Q: What does SOGGA11 give for BaPdSi$_2$ (R$\bar{3}$m)?
A: The enthalpy of formation is -0.61 eV per atom.

Q: What does DFT-HSE06 give for Sc2AgGa3 (Pmm2)?
A: The density of states within about 0.2 eV of the Fermi energy is 0.436 states/eV per atom, the polycrystalline shear modulus in the Voigt-Reuss-Hill approximation is 60.01 GPa, the isotropic Young's modulus in the Voigt–Reuss–Hill (VRH) scheme is 147.1 GPa, the VRH Poisson's ratio is 0.226, the longitudinal wave speed c$_L$ in a polycrystal is 5.230 km s⁻¹ and the polycrystalline shear wave velocity is 3.113 km s⁻¹.